r2SCAN+U predicts that F19Fe10O (#38) has an electron mass (along a) of 2.8 m_e.